| crystal | symmetry | case | theory | isotropic ¹⁷O hyperfine coupling a [MHz] | axial ¹⁷O hyperfine coupling b (A∥ = a + 2b) [MHz] | quadrupole coupling eQVzz/h of ¹⁷O [MHz] | net spin on the atom (in its Voronoi cell) [electrons] |
|---|---|---|---|---|---|---|---|
| monoclinic HfO₂ | P2₁/c | Os(Hf), charge +1, spin 3/2, about C1 symmetry, nucleus: O with 1 Os at 2.05 Å and 3 Hf at 2.18 to 2.33 Å, 2.05 Å from the atom with the most spin | DD-PBE0 on HSE06 geometries | -3.92 | 2.80 | -3.39 | 0.091 |